First-principles data

## Zr2AlSi2 in C2/c, (010) facet, 10.4 Å slab
r2SCAN+SOC results
theoretical band-gap energy: 0.00 eV

## Ag6SiSO8 in I41/amd, Se substituting for Ag (5-fold site), 1 in 12
AM05 results
net spin magnetic moment per cell: 1 Bohr magnetons
maximum site-projected spin moment: 0.272 Bohr magnetons

## Sr2Ni3, slab cut parallel to the (100) plane, thickness ≈ 8 Å, Ca substituted for the outermost Sr
HISS results
magnetization M: 0.35 μB per atom

## PbSnTeS in Pmmm
r2SCAN results
atomic volume: 29.9 Å³ per atom

## Nb6RuIn in Pm-3, point defect Cu_Ru, sublattice concentration 1/4
PET-OMat-S (machine-learned potential) results
substitution energy E_sub: 1.04 eV

## NaRuBi2O6 in P2_1/c, (001) facet, 12.0 Å slab
SevenNet-l3i5 (machine-learned potential) results
remark: not the ground state
surface energy: 0.56 J/m^2

## TaGe in F-43m
PBEsol results
density of states N(E) averaged over approximately EF ± 0.4 eV: 0.811 states/eV per atom

## CsMo3S3 in P6_3/m, (10-10) facet, 8.0 Å slab
PBEsol results
work function: 2.73 eV

## CsCdBr2Cl in P4/mmm
LDA results
remark: doubtful
hole effective mass (harmonic mean over directions): 0.492 mₑ

## CsHIF7 in P-1, point defect Tl_Cs, sublattice concentration 1/4
HSE06 results
cell parameter a: 5.562 Å
cell parameter along the b axis: 8.333 Å
unit cell dimension c: 8.781 Å
doped-site bond distance d_avg, averaged over the 16 nearest neighbours: 3.323 Å
relative change in volume per atom: -0.754 %

## BaSiO3 in R-3m, Ni substituting for Si (site 1 of 2), 8.33% Ni
PBEsol+DMFT results
largest screened d-shell local moment in the paramagnetic phase: 0.016 Bohr magnetons
maximum equal-time d-shell moment: 1.164 Bohr magnetons

## Nb2Mo6C3N5 in P3m1
PET-OMat-S (machine-learned potential) results
heat of formation: -0.44 eV/atom

## K2PtH4 in P42/mnm
HSE06 results
theoretical direct gap Eg,dir: 4.417 eV

## YCo2Ga2 in I4/mmm, (100) facet, 4.0 Å slab
HSEsol results
density of states N(E) averaged over approximately EF ± 0.2 eV: 0.514 states/eV per atom
DOS spin polarization near EF: -11.99 %
maximum site-projected spin moment: 1.733 Bohr magnetons

## HfSn2S6 in C2/m, freestanding sheet, 2-layer
r2SCAN results
EA: 5.57 eV

## Cu2SnCl6, neutral point defect V_Sn in a sheet, supercell size: 36 atoms, reference: pure elements
PET-OMat-S+D3(BJ) (machine-learned potential) results
formation enthalpy: 2.87 eV